According to PBE, Ti₂Ni₃PtSi₂ in No. 6 (-1.2% strain applied along the [001] axis) has a density of states within about 0.2 eV of the Fermi energy of 0.477 states/eV per atom, a strain energy of 0.615 meV per atom and a uniaxial tensile stress (negative in compression) of -1.072 GPa.
According to SCAN, BiGaPt₂ in No. 59 ((001) plane strained biaxially by -2%) has a density of states within about 0.2 eV of the Fermi energy of 0.372 states/eV per atom.
At the TPSS level, PdPtSi₂ in No. 31 (-3% (001) biaxial strain, out-of-plane dimension fixed) shows a density of states within about 0.2 eV of the Fermi energy of 0.272 states/eV per atom.
At the LDA level, NiTe₂ in No. 164 (at the lattice parameters of PdTe₂) shows a density of states within about 0.2 eV of the Fermi energy of 0.568 states/eV per atom and a mean carrier speed at the Fermi energy of 4.973 10⁵ m/s.
According to LDA, ordered CdSe₀.₅Te₀.₅ in No. 38 has a density of states within about 0.2 eV of the Fermi energy of 0.203 states/eV per atom and a mean carrier speed at the Fermi energy of 4.109 10⁵ m/s.
At the r²SCAN level, Ag4Bi in Ccce (at 1 GPa) shows a density of states within about 0.2 eV of the Fermi energy of 0.299 states/eV per atom.
At the PBEsol level, Sn₂InPd in No. 164 ((101̄0) plane strained biaxially by -2.4%) shows a density of states within about 0.2 eV of the Fermi energy of 0.367 states/eV per atom, a mean carrier speed at the Fermi energy of 7.819 10⁵ m/s, a strain energy of 7.245 meV per atom and an avg. in-plane stress (+ = tension) of -2.261 GPa.
According to PBE, VFeSr₂O₆ in No. 123 (at 4 GPa) has a density of states within about 0.2 eV of the Fermi energy of 0.263 states/eV per atom, a spin polarization near the Fermi level of -32.74 % and a maximum site-projected spin moment of 2.494 μB.
At the PBEsol level, rock-salt TiN in Fm-3m (+1.5% biaxial strain in the (001) plane) shows a density of states within about 0.2 eV of the Fermi energy of 0.417 states/eV per atom, a mean carrier speed at the Fermi energy of 7.111 10⁵ m/s, a strain energy of 8.410 meV per atom and an avg. in-plane stress (+ = tension) of 9.723 GPa.
At the PBE level, ZrHfCo₄Si₄ in No. 65 (at 10 GPa) shows a density of states within about 0.2 eV of the Fermi energy of 0.484 states/eV per atom.
According to MS2, TlLa₃ in No. 221 (+2.4% (001) biaxial strain, out-of-plane dimension fixed) has a density of states within about 0.2 eV of the Fermi energy of 1.416 states/eV per atom and a mean carrier speed at the Fermi energy of 2.684 10⁵ m/s.
At the r²SCAN level, W₂VCN₂ in No. 8 ((010) plane strained biaxially by +1.5%) shows a density of states within about 0.2 eV of the Fermi energy of 0.342 states/eV per atom.
At the LDA level, NiCuMg in P3m1 shows a density of states within about 0.2 eV of the Fermi energy of 0.610 states/eV per atom.
According to r²SCAN, Pb3Si5 in Pmm2 (-1% uniaxial strain along [100]) has a density of states within about 0.2 eV of the Fermi energy of 0.223 states/eV per atom, a strain energy of 0.671 meV per atom and a uniaxial tensile stress (negative in compression) of -0.628 GPa.
At the LDA level, ordered Si₁.₅Sn₀.₅C in No. 156 (at 2 GPa) shows a density of states within about 0.2 eV of the Fermi energy of 0.294 states/eV per atom.
According to r²SCAN, BiInS₂ in No. 156 (at the lattice parameters of AuBiS₂) has a density of states within about 0.2 eV of the Fermi energy of 0.221 states/eV per atom and a mean carrier speed at the Fermi energy of 2.726 10⁵ m/s.
At the optB88-vdW level, ZrWSe₄ in No. 187 (remark: doubtful) shows a density of states within about 0.2 eV of the Fermi energy of 0.181 states/eV per atom.
According to r²SCAN, ordered Hf₀.₅Zr₀.₅ in No. 164 (at the lattice parameters of ZrTi) has a density of states within about 0.2 eV of the Fermi energy of 0.740 states/eV per atom and a mean carrier speed at the Fermi energy of 3.806 10⁵ m/s.
According to PBEsol, γ-CuTi-type AgTi (+1.5% strain applied along the [001] axis) has a density of states within about 0.2 eV of the Fermi energy of 0.540 states/eV per atom, a mean carrier speed at the Fermi energy of 3.294 10⁵ m/s, a strain energy of 0.974 meV per atom and a uniaxial tensile stress (negative in compression) of 1.255 GPa.
According to rev-vdW-DF2, MoVC in No. 156 ((112̄0) plane strained biaxially by -0.5%) has a density of states within about 0.2 eV of the Fermi energy of 0.490 states/eV per atom, a mean carrier speed at the Fermi energy of 4.613 10⁵ m/s, a strain energy of 0.981 meV per atom and an avg. in-plane stress (+ = tension) of -2.799 GPa.
According to PBEsol, VTiTa₂C₄ in No. 12 (-1.2% strain applied along the [010] axis) has a density of states within about 0.2 eV of the Fermi energy of 0.406 states/eV per atom, a strain energy of 2.490 meV per atom and a uniaxial tensile stress (negative in compression) of -6.215 GPa.
According to PBEsol, GaAg₄Fe₂Si in No. 166 has a density of states within about 0.2 eV of the Fermi energy of 1.100 states/eV per atom, a spin polarization near the Fermi level of -74.05 % and a maximum site-projected spin moment of 2.941 μB.
At the PBEsol level, antiperovskite SnCo₃C shows a density of states within about 0.2 eV of the Fermi energy of 0.815 states/eV per atom, a spin polarization near the Fermi level of -7.12 % and a maximum site-projected spin moment of 0.490 μB.
According to LDA (VWN), Sn₂PbAu₂Mg in No. 160 has a density of states within about 0.2 eV of the Fermi energy of 0.419 states/eV per atom.
At the PBEsol level, InGa₂PBi₂ in No. 119 (-1% strain applied along the [100] axis) shows a density of states within about 0.2 eV of the Fermi energy of 0.155 states/eV per atom, a strain energy of 0.402 meV per atom and a uniaxial tensile stress (negative in compression) of -0.404 GPa.
According to PBEsol, ordered Hf₀.₅Ti₀.₅N in No. 187 has a density of states within about 0.2 eV of the Fermi energy of 0.630 states/eV per atom, a spin polarization near the Fermi level of 13.07 % and a maximum site-projected spin moment of 0.399 μB.
At the PBEsol level, Li2MnCoAs2 in P-4m2 (-2.4% biaxial strain in the (001) plane) shows a density of states within about 0.2 eV of the Fermi energy of 0.576 states/eV per atom, a spin polarization near the Fermi level of -2.89 % and a maximum site-projected spin moment of 2.477 μB.
At the PBE+SOC level, TaHfC₂ in No. 166 shows a density of states within about 0.2 eV of the Fermi energy of 0.293 states/eV per atom and a mean carrier speed at the Fermi energy of 7.105 10⁵ m/s.
According to PBE, W₄N₃ in No. 139 (at 8 GPa) has a density of states within about 0.2 eV of the Fermi energy of 0.690 states/eV per atom.
At the r²SCAN level, MoTaSe₄ in No. 187 shows a density of states within about 0.2 eV of the Fermi energy of 0.411 states/eV per atom.
According to LDA, ZrGe in No. 62 has a density of states within about 0.2 eV of the Fermi energy of 0.232 states/eV per atom.
At the PBE level, GeZn₃O₄ in No. 123 (at the lattice parameters of CdZn₃O₄) shows a density of states within about 0.2 eV of the Fermi energy of 0.063 states/eV per atom.